* In4PAsSb2 in No. 156: DFT-PBEsol bulk modulus K 50 GPa
* BeCdHg2Te4 in No. 82: DFT-r2SCAN bulk modulus K 44 GPa
* Ti5RhPd4 in No. 123: PET-OMat-S (machine-learned potential) bulk modulus K 151 GPa
* Mn2Fe4CoNi4Pd in No. 25: PET-OMat-S (machine-learned potential) bulk modulus K 96 GPa